DFT results

Compound & System & Method & Remark & Transition level above valence band of amorphous InGa3Zn2O8 (+4/+1) [eV] \\
\hline
V_O + N near the interface of a-HfO2 on a-InGa3Zn2O8 & 0.1 Å deep in a-HfO2, measured from interface 2 & HSE06 hybrid DFT & one site in one model; the glass itself may hold the carrier; includes a wider rearrangement of the stack; its depth differs with its charge; this method missed its lab check & 2.01 \\